{"formula": "clean Pd(111) surface", "case": "surface Pd atom (bonded to 9 Pd, and to O of the adsorbate; 0.1 Å above the adsorbate-free surface's top heavy atom) beside intact adsorbed HCOOH, adsorbate coverage of 0.95 per nm²", "xc": "r2SCAN ΔSCF on r2SCAN+rVV10 geometries", "core-level Pd 3d5/2 binding energy (from the Fermi level, calibrated to one measured line) [eV]": 335.05, "core-level Pd 3d5/2 binding-energy shift (relative to the substrate's own line) [eV]": -0.03, "initial-state part of the Pd 3d5/2 shift (relative to the substrate's own line) [eV]": -0.03, "final-state (screening) part of the Pd 3d5/2 shift (relative to the substrate's own line) [eV]": 0.00}